{"compound": "In2O3 with an amorphous structure", "system": "In atom (bonded to 5 O; 3.56 Å from the defect) at an O vacancy (charge +2; the missing O was bonded to 4 In; nearest metals In at 2.5 Å, In at 2.5 Å, In at 2.5 Å, In at 2.7 Å and In at 3.5 Å)", "method": "HSE06 on r²SCAN geometries", "remark": "such values missed their lab check, which had only other elements; a learned potential made the glass", "quadrupole coupling C_Q of ¹¹⁵In [MHz]": 258}
{"compound": "amorphous indium gallium zinc oxide with an atomic ratio of In:Ga:Zn = 3:2:1", "system": "O atom (of a hydroxyl; neighbours Ga at 1.96 Å (which has 4 O), In at 2.17 Å (6 O); H at 0.973 Å; 0.97 Å from the defect) at interstitial H (charge -1; as a hydroxyl; nearest metals Ga at 2.5 Å, In at 2.6 Å, Zn at 2.6 Å, Zn at 3.0 Å and In at 3.1 Å)", "method": "LAK ΔSCF on r²SCAN geometries", "remark": "a learned potential made the glass; it may ionize in a larger cell; metals trap two of the electrons, and in HSE06 such forms are almost never as stable as charge +1; includes a lasting rearrangement of the glass; without the cell's charged background, about 0.2 eV higher per unit of positive charge", "core-level O 1s binding-energy shift (relative to its element's mean in the defect-free film) [eV]": 1.93}
{"compound": "monoclinic-phase HfO2(-111) without adsorbates", "system": "one impact of a neutral 25 eV Br atom, incident along the normal, on a line that passes 0.80 Å from O 1.2 Å below the top and 1.59 Å from Hf 1.2 Å below the top, slab at 0 K, depths below the host's highest atom, negative above it", "method": "r²SCAN molecular dynamics", "remark": "one trajectory, not a mean", "gain in potential energy (at 1.2 fs) [eV]": -0.14, "gain in potential energy (at 9.2 fs) [eV]": -0.32, "gain in potential energy (at 17.3 fs) [eV]": -0.57, "gain in potential energy (at 25.3 fs) [eV]": -0.29, "gain in potential energy (at 33.5 fs) [eV]": 2.43, "gain in potential energy (at 43.7 fs) [eV]": 9.80}
{"compound": "CHC* → CH* + C* on a mixed Mo/Si-terminated (110) surface of tetragonal-phase MoSi2", "method": "harmonic transition-state theory on r²SCAN+rVV10//rev-vdW-DF2", "remark": "the same calculation in rev-vdW-DF2 missed its lab check on barriers", "log10 of the forward rate constant in s⁻¹ (200 °C)": 1.6, "log10 of the forward rate constant in s⁻¹ (300 °C)": 3.6, "log10 of the forward rate constant in s⁻¹ (400 °C)": 5.0, "log10 of the backward rate constant in s⁻¹ (300 °C, per site at unit coverages)": -7.0}
{"compound": "atomic H adsorbed on Al-terminated Al3Ti(110) precovered with 17.9 Ti per nm²", "system": "1.4 nm² cell", "method": "rev-vdW-DF2", "remark": "this method missed its lab check on clean surfaces; the surface itself rearranges; the program warned about an electronic state", "formation energy (against H2(g)) [eV]": -1.21, "change in adsorption energy from the clean surface (positive if weaker) [eV]": -1.06}
{"compound": "O_i point defect near the interface of a-HfO2 on a-InGaZnO4", "system": "4.5 Å into the amorphous InGaZnO4 from interface 2, bonded to 2 O at charge +2, bonded to 1 In + 2 Zn at charge -2", "method": "HISS", "remark": "one site in one model; not converged with the cell's size; the same calculation in HSE06 missed its lab check", "transition level above valence band of amorphous InGaZnO4 (+1/0) [eV]": 1.82}
{"compound": "bare GaN(10-10)", "system": "ordered monolayer of the carboxylic acid C11H5F17O2 (R-COOH → RCOO* + H*, R = 1H,1H,2H,2H-perfluorodecyl, H* on a surface anion)", "method": "r²SCAN+rVV10 on rev-vdW-DF2 geometries", "remark": "not checked against measurements; a small difference, which magnifies errors", "reaction energy per added molecule (on going from 2.03 to 2.43 per nm², negative if favourable) [eV]": -4.6, "reaction energy per added molecule (on going from 2.43 to 3.04 per nm², negative if favourable) [eV]": -5.0}
{"compound": "amorphous In-Ga oxide (In:Ga = 1:1)", "system": "O atom (of a hydroxyl; neighbours Ga at 1.81 Å (which has 4 O), Ga at 1.90 Å (4 O); H at 1.016 Å; 1.02 Å from the defect) at interstitial H (charge -1; as a hydroxyl; nearest metals Ga at 2.4 Å, Ga at 2.6 Å, Ga at 2.6 Å, In at 2.7 Å and In at 3.4 Å)", "method": "DFT-r2SCAN", "remark": "not checked against measurements; a learned potential made the glass; metals trap two of the electrons, and in HSE06 such forms are almost never as stable as charge +1; without the cell's charged background, about 0.2 eV higher per unit of positive charge; with the core hole its sign may differ", "initial-state O 1s binding-energy shift (relative to its element's mean in the defect-free film) [eV]": 1.05, "initial-state O 1s binding-energy shift (relative to the same atom without the defect) [eV]": 0.60}
{"compound": "diamond (C)", "system": "pair made of Mg on a lattice site and an interstitial H atom, charge +1, spin 1, about C3v symmetry, nucleus: C with 3 C at 1.47 to 1.53 Å and 1 Mg at 1.83 Å, with the most spin, mean of 3 alike", "method": "PBEsol on HSE06 geometries", "isotropic ¹³C hyperfine coupling a [MHz]": 15.1, "axial ¹³C hyperfine coupling b (A∥ = a + 2b) [MHz]": 20.8, "net spin on the atom (in its Voronoi cell) [electrons]": 0.338}
{"compound": "substitutional Mg on Cu sites at the θ-CuAl2 (112)[1-10] symmetric tilt boundary", "system": "1.21 solute atoms per nm²", "method": "PBEsol + Landauer transport", "remark": "the same calculation in r2SCAN missed its lab check on pure metals' clean boundaries; may include another fault beside the boundary; a lower structure may exist; may not be converged", "specific resistance added to the clean boundary's [fΩ m²]": 0.005, "specific resistance [fΩ m²]": 0.521, "mean electron reflection probability [%]": 34.9, "Landauer conductance per area [×10¹⁵ S/m²]": 0.6696}
{"compound": "H_i in the interfacial region of HfO2 on Si(001)", "system": "0.1 Å into the amorphous HfO2 from interface 2, the lower (001) face of Si against HfO2, bonded to 1 O at charge +1, bonded to 1 H at charge -1", "method": "HISS", "remark": "one site in one model; shallow levels aren't counted; the defect moves or rebonds away from this site; its depth differs with its charge", "stable charge with the Fermi level at the VBM of Si [e]": 1, "stable charge with the Fermi level at the CBM of Si [e]": -1}
{"compound": "O vacancy with added H near the SiO2/Si(001) interface", "system": "1.1 Å into the amorphous SiO2 from interface 1", "method": "DFT-HSE06", "remark": "one site in one model; not checked against measurements", "binding energy (positive if bound) relative to a free H atom (charge +1 before and after) [eV]": 4.16, "binding energy (positive if bound) relative to a free H atom (charge 0 before and after) [eV]": 0.85, "binding energy (positive if bound) relative to a free H atom (Fermi level at the VBM of Si) [eV]": 2.25, "binding energy (positive if bound) relative to a free H atom (Fermi level at mid-gap of Si) [eV]": 1.69, "binding energy (positive if bound) relative to a free H atom (Fermi level at the CBM of Si) [eV]": 1.12}
{"compound": "Ti2AlN", "space_group": "P63/mmc", "system": "Cl at a vacancy trap on the Al sublattice, Cl next to 3 Ti, including the vacancy's formation, Cl taken from Cl2 gas, removed Al referred to the pure element", "method": "DFT-r2SCAN", "remark": "not checked against measurements", "solution energy (without zero-point energy) [eV]": 1.53, "solution energy (with zero-point energy) [eV]": 1.56}
{"compound": "adlayer of Cp on Al/Cu-terminated η2-CuAl(001) (axes b < c < a)", "system": "1.48 nm² cell", "method": "optB88-vdW//rev-vdW-DF2", "remark": "not checked against measurements", "mean formation energy per adsorbate (0.7 per nm², against CH4(g) and H2(g)) [eV]": 4.69, "mean formation energy per adsorbate (1.4 per nm², against CH4(g) and H2(g)) [eV]": 4.75, "mean formation energy per adsorbate (2.0 per nm², against CH4(g) and H2(g)) [eV]": 4.76, "mean formation energy per adsorbate (2.7 per nm², against CH4(g) and H2(g)) [eV]": 4.78, "mean formation energy per adsorbate (3.4 per nm², against CH4(g) and H2(g)) [eV]": 5.03, "mean formation energy per adsorbate (4.1 per nm², against CH4(g) and H2(g)) [eV]": 5.16}
{"compound": "the reaction CN* → C* + N* on Rh(100)", "method": "r²SCAN+rVV10//rev-vdW-DF2", "remark": "the same calculation in rev-vdW-DF2 missed its lab check", "activation barrier from the adsorbed reactant [eV]": 1.72}
{"compound": "Nb2N", "space_group": "P-31m", "system": "Sc diffusion by exchange with a vacancy, on Nb's site, paired with a vacancy of Nb", "method": "optB86b-vdW on r²SCAN geometries", "remark": "not checked against measurements; activation energies built on it missed their lab check", "migration barrier (within the (001) plane) [eV]": 3.11, "upper bound on the migration barrier (in all three dimensions) [eV]": 3.60, "top of the highest hop in which the guest moves (above the lowest guest-vacancy pair) [eV]": 2.29}